Computed values

Crystal, Symmetry, System, Theory, Remark, Result
Y4FeZn3, P4/mmm, "neutral Zn-on-Y antisite (8-fold site), 32-atom cell", r2SCAN meta-GGA, doubtful, net spin moment of the cell 7.426 μB
eulytite (Bi₄Si₃O₁₂), -, "point defect Ag_Si, 1/6 substitution", GGA-PBEsol, -, net spin moment of the cell 1 μB; largest spin moment on one atom 0.076 μB
HgCrF₆, "R-3, No. 148", "point defect Cd_Hg, 1/4 substitution", r2SCAN meta-GGA, -, net spin moment of the cell 8 μB
chalcopyrite AgAlSe₂, "I-42d, No. 122", "point defect Ti_Al, 1/10 substitution", r2SCAN meta-GGA, -, net spin moment of the cell 1 μB; largest spin moment on one atom 0.881 μB
Zn2SeMoO7, P21, "As substituting for O (site 6 of 7), 1 in 28", GGA-PBEsol, -, net spin moment of the cell 1 μB; largest spin moment on one atom 0.347 μB
NaAu₃ZrTe₄, "P-43m, No. 215", "point defect Zr_Na⁰, 36 atoms per supercell", GGA-PBEsol, "doubtful: the moment doesn't fit the electron count, so bands are partly filled on this k-mesh", net spin moment of the cell 0.750 μB; largest spin moment on one atom 0.326 μB
VBr2, P-3m1, "neutral Br vacancy, 27-atom cell", r2SCAN+rVV10, not the ground state, net spin moment of the cell 28 μB; largest spin moment on one atom 2.826 μB
Ga₆PAs₅, "Pm, No. 6", "point defect Sn_As (site 3 of 5), 1/10 substitution", GAM, doubtful, net spin moment of the cell 0.429 μB; largest spin moment on one atom 0.094 μB
Cd₂Hg₅Te₇, "I-4m2, No. 119", "point defect V_Hg⁰ (site 3 of 3), 28 atoms per supercell", DFT-LDA, doubtful, net spin moment of the cell 0.204 μB; largest spin moment on one atom 0.020 μB
YVO4, I41/amd, "Sn substituting for V, 1 in 6", OFR2, -, net spin moment of the cell 1 μB; largest spin moment on one atom 0.119 μB
beta′-MoO₃, -, "point defect Cu_Mo (site 2 of 2), 1/8 substitution", SCAN, -, net spin moment of the cell 5 μB; largest spin moment on one atom 1.030 μB
SrVZnF₆, "P312, No. 149", "neutral vanadium self-interstitial, 27 atoms per supercell", SOGGA, -, net spin moment of the cell 12 μB; largest spin moment on one atom 2.650 μB
ZrSiO4, I41/amd, "Ir substituting for Zr, 1 in 6", mBEEF, -, net spin moment of the cell 0.999 μB; largest spin moment on one atom 0.705 μB
SrV₂P₄O₁₄, "P-1, No. 2", "point defect Cl_O (site 5 of 7), 1/28 substitution", TASK, -, net spin moment of the cell 9 μB; largest spin moment on one atom 2.437 μB
RbLiCrO₄, "P31c, No. 159", "point defect V_Li⁰, 42 atoms per supercell", r2SCAN meta-GGA, -, net spin moment of the cell 1 μB; largest spin moment on one atom 0.071 μB
Rb5RaK4Cu2Sb4, Cm, middle pair, GGA-PBEsol, "doubtful: the moment doesn't fit the electron count, so bands are partly filled on this k-mesh", net spin moment of the cell 1.268 μB; largest spin moment on one atom 0.070 μB
Na₂AgSbBr₆, "R3, No. 146", "point defect V_Br⁰ (site 1 of 2), 40 atoms per supercell", DFT-LDA, -, net spin moment of the cell 1 μB; largest spin moment on one atom 0.803 μB
In₄Al₄P₇As, "P2, No. 3", "point defect Sn_P (site 3 of 5), 1/14 substitution", GGA-PBEsol, doubtful, net spin moment of the cell 0.104 μB; largest spin moment on one atom 0.025 μB
SrCaTi₂N₄, "P4mm, No. 99", "point defect Srᵢ⁰, 32 atoms per supercell", DFT-LDA, doubtful, net spin moment of the cell 0.000 μB
BaAgTeF, "P4/nmm, No. 129", "point defect Mn_Ag, 1/8 substitution", GGA-PBEsol, -, net spin moment of the cell 4.068 μB; largest spin moment on one atom 3.756 μB
SrZrGe₂O₇, "C2, No. 5", "point defect Sb_Ge, 1/6 substitution", r2SCAN meta-GGA, -, net spin moment of the cell 1 μB; largest spin moment on one atom 0.185 μB
ZnWO₄, "P2/c, No. 13", "point defect Ag_Zn, 1/4 substitution", EV93, -, net spin moment of the cell 0.968 μB; largest spin moment on one atom 0.438 μB
GaN, -, "point defect Cl_N, with 5.56% chlorine", WC, -, net spin moment of the cell 0.000 μB; largest spin moment on one atom 0.000 μB
MgAg2SiS4, I-42m, "neutral Mg vacancy, 32-atom cell", r2SCAN meta-GGA, "doubtful: the moment doesn't fit the electron count, so bands are partly filled on this k-mesh", net spin moment of the cell 1.778 μB; largest spin moment on one atom 0.126 μB